Simulation summary

| Formula | Symmetry | System | Functional | Remark | Calculated VBM–CBM gap [eV] | observed |
|---|---|---|---|---|---|---|
| Co₂La₂GeSi | No. 99 | - | r2SCAN+rVV10 | - | 0.00 | - |
| SiC | P63/mmc | - | HSE06 | - | 0.00 | SiC (4H, P63mc): band gap = 3.3 eV |
| SnPS3 | R-3 | -3% uniaxial strain along [11-20] | GW (G0W0 from PBE) | doubtful: the cells may differ in a second way, such as a distortion that only some of them made, so their differences needn't come from the stated change | 2.02 | - |
| LiCu3 | Pm-3m | - | HSEsol | - | 0.00 | - |
| antifluorite disodium selenide | - | - | HSE06 | - | 3.05 | - |
| AlCu | No. 67 | - | r2SCAN+SOC | - | 0.00 | AlCu (C2/m): band gap = 0 eV (metallic, no gap) |
| Ba2Ag | P-3m1 | - | HSE06 | - | 0.00 | - |
| HfBe₅ | No. 191 | - | HSE06 | - | 0.00 | - |
| otavite (cadmium(II) carbonate) | - | at 4.5 GPa | M08-HX | - | 8.33 | - |
| Al₄InN₂As₃ | No. 119 | on the lattice of GaAl4N2As3 | PBEsol | - | 0.00 | - |
| Rh₆La₂BC | No. 225 | - | HISS | - | 0.00 | - |
| CuBa₂O₂Cl | No. 166 | - | HSE06 | - | 3.95 | - |
| In₄SbN₃ | No. 221 | - | HSE06 | - | 0.00 | - |
| AlInN₂ | No. 166 | +1.2% biaxial strain in the (0001) plane | DSH | - | 2.90 | Al0.5In0.5N (alloy, wurtzite, P63mc): optical gap = 2.56 eV (film, sputtered on sapphire, degenerate n-type 10^20-10^21 cm-3, Burstein-Moss shifted) |
| CoAl2 | P4/mmm | - | r2SCAN | - | 0.00 | - |
| Mg₂Si₂PSb₃ | No. 5 | - | HSE06 | - | 1.39 | - |
| 1T-titanium disulphide | No. 164 | +3.38% shear strain between [11-20] and [1-100] | r2SCAN+D3(BJ) | - | 0.00 | unstrained TiS2 (1T, P-3m1): band gap = 0.17 eV |
| ZnCdMgO₃ | No. 156 | at 15 GPa | PBEsol+D3 | - | 0.59 | - |
| Zn₂CdTe₃ | No. 156 | - | EV93 | - | 1.34 | - |
| Zn₂SSe | No. 156 | +2.25% uniaxial strain along [0001], other dimensions held | PBE0 | - | 3.15 | - |
| CdHgSSe | No. 186 | - | HISS | - | 1.16 | - |
| AlGa₃Mg₂O₈ | No. 160 | -2.25% biaxial strain in the (0001) plane | M11-L | - | 3.93 | - |
| DyCoSi3 | I4mm | on the lattice of DyIrSi3 | PBEsol+SOC | - | 0.00 | - |
| HOF | No. 19 | - | rVV10 | - | 3.08 | - |
| Ca₄TeSI₂ | No. 10 | - | PBEsol | - | 0.00 | - |
| β-dialuminium titanium pentaoxide | - | - | DD-r2SCANH | - | 5.93 | - |
| NiWF6 | R-3 | - | WC | doubtful: the gap is so narrow that the bands may be crossed or inverted | 0.02 | - |
| akimotoite (magnesium metasilicate) | No. 148 | +4.5% uniaxial strain along [0001], other dimensions held | HSE06 | - | 7.55 | unstrained MgSiO3 (enstatite, Pbca): band gap = 8.8 eV (300 K, normal-incidence specular reflectance) |
| In₅NP₂As₂ | No. 160 | - | rVV10 | - | 0.00 | - |
| InAlAsBi | No. 59 | - | HSEsol | - | 0.00 | - |
| Al₃IrHf₃Si₂ | No. 189 | - | optB88-vdW | - | 0.00 | - |
| MgHfAs2 | C2/m | - | r2SCAN | - | 0.00 | - |